Calculated properties

- amorphous SiO2 with 4.1 OH per nm², reaction O-H* + O-Sn(OH)3* → (O)2Sn(OH)2* + H2O (condensation; following O-H* + SnCl4 → O-SnCl3* + HCl and then O-SnCl3* + H2O → O-SnCl2(OH)* + HCl and then O-SnCl2(OH)* + H2O → O-SnCl(OH)2* + HCl and then O-SnCl(OH)2* + H2O → O-Sn(OH)3* + HCl; the grafted Sn is bonded to one O and one OH of the surface), 1.45 nm² cell: r2SCAN+rVV10 (remark: one patch of a glass that a learned potential made) highest occupied level of the slab relative to the vacuum level before the reaction -7.81 eV, lowest unoccupied eigenvalue of the slab prior to the step (E_vac = 0) -2.38 eV, Δμ⊥ per cell (TS minus unreacted surface, positive toward vacuum) -0.29 e Å